DFT results

low-density a-InGaZnO4 model with ρ = 5.24 g·cm⁻³, O atom (bonded to 1 In, 1 Ga and 1 Zn at 1.81 to 2.08 Å), defect-free, quenched sample 8 by HSE06 on r2SCAN geometries (remark: such values missed their lab check; a learned potential made the glass) → ¹⁷O NMR quadrupolar coupling parameter C_Q 5.45 MHz